Computed values

orthorhombic Cs₃CoFeO₅ (Ama2) was studied in r2SCAN+U, where its atomic volume equals 22.2 Å^3/atom.